{"formula": "OH-terminated amorphous SiO2 (4.1 OH nm⁻²)", "case": "C atom (in a molecule with no bond to the surface; bonded to 3 H and C; one of 4 alike) of intact adsorbed SiH3(NiPr2), surface coverage 0.69 nm⁻²", "xc": "r²SCAN ΔSCF on r²SCAN+rVV10 geometries", "remark": "not checked against measurements; one small patch, and a learned potential made the glass; the surface is metastable, as it has a lower form; at best metastable, as a reacted form is lower", "C 1s XPS chemical shift referenced to the C atom bonded to C and 3 H in the free SiH3(NiPr2) molecule [eV]": 0.09, "ΔBE_initial-state(C 1s) vs. C bonded to 3 H and C in SiH3(NiPr2)(g) [eV]": 0.67}
{"formula": "fluorinated monoclinic HfO2(001), with 7.6 bridging F per nm²", "case": "C atom (in C5HF6O2; bonded to O and 2 C; one of 2 alike) of reacted hexafluoroacetylacetone (enol) (split into C5HF6O2 (on Hf) and H (on O)), coverage 0.95 per nm²", "xc": "PBEsol ΔSCF on r²SCAN+rVV10 geometries", "remark": "not checked against measurements; one of several forms of this termination; the surface is metastable, as it has a lower form; other products may be lower; less sure, as electrons probably drifted into a level that the hole pulls down", "core-level C 1s binding-energy shift (relative to C bonded to O and 2 C in gaseous Hhfac, a mean over 2 such atoms) [eV]": -1.14}
{"formula": "4H-SiC(11-20) with an overlayer of SiO2", "case": "C atom (bonded to 1 H at 1.09 Å and 3 Si at 1.86 Å; bonded to the added H; 2.2 Å into the 4H-SiC from the interface) at a Si vacancy with added 2 H (charge -2; 2.2 Å into the 4H-SiC from the interface) in a stack", "xc": "HSE06 ΔSCF", "remark": "atoms' shifts narrowly missed their lab check; one small model of the interface", "C 1s chemical shift relative to the same atom in the absence of the defect [eV]": -1.20}
{"formula": "hydroxylated (0001) surface of α-Al2O3 with a bridging OH density of 15.3 nm⁻²", "case": "C atom (in C8H17Cu2N2; bonded to 3 H and C; C-C 1.53 Å; one of 4 alike) of the adsorbed product of the step O-H* + [Cu(iPr-amd)]2 → O-Cu2(iPr-amd)* + HiPr-amd (iPr-amd = N,N'-diisopropylacetamidinato), surface coverage 0.73 nm⁻²", "xc": "HSE06 ΔSCF on r²SCAN+rVV10 geometries", "remark": "not checked against measurements; the product may have lower forms", "core-level C 1s binding-energy shift (relative to C bonded to 3 H and C in gaseous [Cu(iPr-amd)]2, C-C 1.53 Å) [eV]": -0.56}
{"formula": "hydroxylated hexagonal La2O3(0001), with 10.0 OH per nm²", "case": "C atom (bonded to H and 2 C, and to La of the surface) of intact adsorbed acetylacetone (enol), coverage 0.83 per nm²", "xc": "HSE06 ΔSCF on r²SCAN+rVV10 geometries", "remark": "not checked against measurements; one of several forms of this termination; the surface is metastable, as it has a lower form; at best metastable, as a reacted form is lower; a bond of the surface opens; a little less sure, as it converged slowly", "C 1s core-level shift with respect to the C bound to H and 2 C atoms in gaseous Hacac [eV]": -2.78}
{"formula": "pristine Cu(111)", "case": "C atom (bonded to H, 2 C and Sc, and to Cu of the surface) of intact adsorbed ScCp3, surface coverage 1.14 nm⁻²", "xc": "RPBE ΔSCF on r²SCAN+rVV10 geometries", "remark": "not checked against measurements; partly dissociated, with a bond stretched by over 18%", "core-level C 1s binding-energy shift (relative to C bonded to H, 2 C and Sc in gaseous ScCp3, after adding the adsorbate-free surface's work function) [eV]": -0.78}
{"formula": "monoclinic ZrO2", "case": "La–C complex (La_Zr–C_O), charge +3, on the O site with 3 Zr at 2.05 to 2.16 Å, atom: C with 2 O at 1.31 to 1.32 Å and 2 Zr at 2.47 to 2.62 Å, part of the defect", "xc": "PBEsol ΔSCF on r²SCAN geometries", "remark": "such values missed their lab check; less sure, as charge may have moved towards the hole", "C 1s core-level binding energy shift relative to interstitial C in charge state +4 [eV]": -3.11}
{"formula": "fluorinated ZnO(10-10) (wurtzite) with F at 11.9 per nm²", "case": "C atom (bonded to H and 2 C) of intact adsorbed acetylacetone (enol), surface coverage 0.75 nm⁻²", "xc": "PBEsol ΔSCF on r²SCAN+rVV10 geometries", "remark": "not checked against measurements; the surface is metastable, as it has a lower form; at best metastable, as a reacted form is lower; a bond of the surface opens", "C 1s core-level shift with respect to the C bound to H and 2 C atoms in gaseous Hacac [eV]": 0.92}